{"compound": "an isolated pair of neutral C and Bi atoms", "system": "lowest electronic state found, relative to the separate atoms", "method": "scalar-relativistic PBE0", "remark": "not checked against measurements; lacks spin-orbit coupling, which matters here", "interaction energy ΔE_int at 0.8 Å [eV]": 169.6, "interaction energy ΔE_int at 0.9 Å [eV]": 106.2, "interaction energy ΔE_int at 1 Å [eV]": 67.20, "interaction energy ΔE_int at 1.1 Å [eV]": 42.19, "interaction energy ΔE_int at 1.2 Å [eV]": 25.70, "interaction energy ΔE_int at 1.3 Å [eV]": 14.75}